Computed values

Task: estimate the rev-vdW-DF2 result for β-bismuth monoiodide ((100)-plane biaxial strain: -0.5%).
Answer: E(ε) − E(0) 0.225 meV per atom and average of the two in-plane principal stresses (tension taken as positive) -0.162 GPa

Task: estimate the r2SCAN meta-GGA result for Ge2SSe3 in C2 (+2.4% biaxial strain in the (001) plane).
Answer: E(ε) − E(0) 3.613 meV per atom and average of the two in-plane principal stresses (tension taken as positive) 0.945 GPa

Q: What does MACE-MPA-0 (machine-learned potential) give for hexagonal Nb5HfN6 in P-6m2 (+2.4% uniaxial strain parallel to [11-20])?
A: The E(ε) − E(0) is 8.648 meV per atom and the uniaxial stress σ (positive in tension) is 10.47 GPa.

Q: What does GFN1-xTB (tight binding) give for rhombohedral Sn6GeSi9 in R3m (-1.5% uniaxial strain parallel to [11-20])?
A: The E(ε) − E(0) is 0.585 meV per atom and the uniaxial stress σ (positive in tension) is -0.682 GPa.

Task: estimate the PET-OMat-S (machine-learned potential) result for β′-AgZn in Pm-3m (-2.25% biaxial strain in the (001) plane).
Answer: E(ε) − E(0) 0.336 meV per atom and average of the two in-plane principal stresses (tension taken as positive) -0.041 GPa

Task: estimate the PET-OMat-S (machine-learned potential) result for trigonal Zn2CdS3 in P3m1 ((0001)-plane biaxial strain: -1.6%).
Answer: E(ε) − E(0) 4.127 meV per atom and average of the two in-plane principal stresses (tension taken as positive) -1.935 GPa

Q: What does PET-OMat-S (machine-learned potential) give for hexagonal Mo2HfN3 in P6_3/mmc ((11-20)-plane biaxial strain: +2%)?
A: The E(ε) − E(0) is 16.46 meV per atom and the average of the two in-plane principal stresses (tension taken as positive) is 12.10 GPa.

Task: estimate the DFT (PBEsol) result for Al4SbPAs2 in Pm (-3% biaxial strain in the (001) plane, other dimensions held).
Answer: E(ε) − E(0) 24.45 meV per atom and average of the two in-plane principal stresses (tension taken as positive) -5.776 GPa

Task: estimate the DFT (PBEsol) result for Rb2Au2I5Cl in Cm (-3% biaxial strain in the (100) plane).
Answer: E(ε) − E(0) 10.52 meV per atom and average of the two in-plane principal stresses (tension taken as positive) -1.610 GPa

Task: estimate the PET-MAD-S 1.6 (machine-learned potential) result for tetragonal ZrHfN2 in P4mm ((001)-plane biaxial strain: +2%).
Answer: E(ε) − E(0) 15.12 meV per atom and average of the two in-plane principal stresses (tension taken as positive) 9.665 GPa

Q: What does SevenNet-0 (machine-learned potential) give for cubic In4CdMgO8 in F-43m (-3% uniaxial strain parallel to [110])?
A: The E(ε) − E(0) is 4.929 meV per atom and the uniaxial stress σ (positive in tension) is -3.791 GPa.

Task: estimate the MACE-MPA-0 (machine-learned potential) result for monoclinic Ge3Si3N8 in C2 ((001)-plane biaxial strain: +1.5%).
Answer: E(ε) − E(0) 6.494 meV per atom and average of the two in-plane principal stresses (tension taken as positive) 6.307 GPa

Task: estimate the DFT (PBEsol) result for orthorhombic BiPb11 in Pmm2 (-0.8% uniaxial strain parallel to [001]) (remark: doubtful: the k-mesh, or the interpolation on it, may be too coarse).
Answer: E(ε) − E(0) 0.362 meV per atom and uniaxial stress σ (positive in tension) -0.563 GPa

Task: estimate the PET-MAD-S 1.6 (machine-learned potential) result for 2H delafossite copper indium oxide (+1.6% equibiaxial strain in (11-20), other strain components zero).
Answer: E(ε) − E(0) 7.577 meV per atom and average of the two in-plane principal stresses (tension taken as positive) 5.316 GPa

Q: What does DFT (PBE) give for rocksalt gallium nitride in Fm-3m (+0.8% uniaxial strain parallel to [111])?
A: The E(ε) − E(0) is 0.895 meV per atom and the uniaxial stress σ (positive in tension) is 3.686 GPa.

Q: What does MACE-MPA-0 (machine-learned potential) give for a sheet of WSeTe (+4.5% biaxial strain in its plane)?
A: The E(ε) − E(0) is 59.20 meV per atom and the mean normal membrane stress (tension positive) is 5.704 N/m.